DFT results

r2SCAN predicts that As substituting for Sb (site 4 of 6) in In5GaSb6 (Cm) (1 in 18) has a ΔE$_{sub}$ of -0.2 eV.

PBEsol gives the (110) facet of YSc$_4$ (I4/mmm) (4.7 Å thick film) an E$_{surf}$ of 1.1 J m-2.